1. spinel ZnIn2O4 (space group Fd-3m), (311) surface: r²SCAN (remark: may be polar) surface energy 1.3 J/m2
2. Zr$_{2}$W$_{3}$Re (space group No. 194), (0001) slab: r²SCAN surface energy 3.2 J/m2
3. HfTi$_{2}$O$_{6}$ (space group No. 12), (11$\bar{2}$) slab: r2SCAN+rVV10 (remark: perhaps lowered by a distortion) surface energy 1.2 J/m2
4. CuSc$_{31}$Se$_{32}$S$_{16}$ (space group No. 12), (10$\bar{1}$) slab: r²SCAN surface energy 0.5 J/m2
5. Bi$_{12}$RhTa$_{2}$ReO$_{28}$ (space group No. 1), (011) slab: r²SCAN surface energy 0.5 J/m2
6. Ga$_{2}$AlN$_{3}$ (space group No. 36), (310) slab: r2SCAN+rVV10 surface energy 2.3 J/m2
7. B$_{8}$SbAs$_{7}$ (space group No. 216), (331) slab: r²SCAN (remark: may be polar) surface energy 1.7 J/m2
8. Sb$_{4}$TeSe$_{5}$ (space group No. 14), (011) slab: r2SCAN+rVV10 surface energy 0.2 J/m2
9. GdCd7Zn8AsTe7Se8 (space group R3m), (11-23) surface: r2SCAN+rVV10 surface energy 0.6 J/m2
10. CuSc$_{15}$O$_{24}$ (space group No. 148), (40$\bar{4}$1) slab: r²SCAN surface energy 1.1 J/m2
11. NaCu$_{2}$SbS$_{4}$ (space group No. 82), (123) slab: r2SCAN+rVV10 (remark: may be polar) surface energy 0.4 J/m2
12. Ti$_{2}$TcFe (space group No. 166), (01$\bar{1}$5) slab: r²SCAN surface energy 2.7 J/m2